At the r2SCAN+rVV10 level, La2AlSb4 (space group P-4m2, tetragonal) shows a net magnetic moment of 0.00 μB per atom.
According to r2SCAN meta-GGA, ε-Ag2V4O11 (space group C2/m, monoclinic) has a net magnetic moment of 0.00 μB per atom.
At the r2SCAN meta-GGA level, a neutral N vacancy in CaGaN (space group P4/nmm) shows a change of the net moment by a vacancy of 0.00 μB.
At the DFT (PBEsol) level, the (11-3) surface of SrRh3P2 (space group C2/m) shows a work function of 3.83 eV.
At the HSE06 hybrid DFT level, HfAsS (space group Immm, orthorhombic) shows a calculated band gap of 0.00 eV.
At the r2SCAN+rVV10 level, K3GdBr3Cl3 (space group P21, monoclinic) shows a density of 3.17 g/cm³, an energy above competing phases of 29 meV/atom and a cohesive energy of 3.81 eV/atom.
According to HSE06 hybrid DFT, EuY2O4 (space group Fd-3m, cubic) has a calculated band gap of 2.15 eV.
At the r2SCAN meta-GGA level, the (100) surface of Ca6Pt5 (space group Immm) shows a surface energy of 0.83 J/m².